{"formula": "alpha-silicon nitride", "sg": "P31c", "case": "yttrium atom occupying a silicon lattice site, 6c site, 4-fold coordinated by nitrogen, average site–N distance 1.74 Å", "xc": "DD-RSH-CAM", "shortest Y–N separation, defect charge -5 [Å]": 2.11, "off-center displacement of Y (charge state -5) [Å]": 0.52}